First-principles data

Within GGA-PBE, LiMg6InO8 [P4/mmm] is found to have a lowest optical phonon frequency at Γ (imaginary shown as negative) of 142.0 cm-1.